{"compound": "reaction HCN* → CN* + H* on Ir(111) precovered with 6.8 CN per nm²", "system": "cell cross-section 1.03 nm^2", "method": "harmonic transition-state theory on RPBE//rev-vdW-DF2", "remark": "the barrier may be too high, as the path starts above the reactants' lowest state; the layer rearranges into a higher form than its reference, and a lower one may exist; the search may have missed a lower arrangement of the layer", "log10 of the forward rate constant in s⁻¹ (200 °C)": -3.5, "log10 of the forward rate constant in s⁻¹ (300 °C)": -0.5, "log10 of the forward rate constant in s⁻¹ (400 °C)": 1.6, "log10 of the reaction probability per collision from the gas (300 °C, if the layer doesn't block it)": -10.6}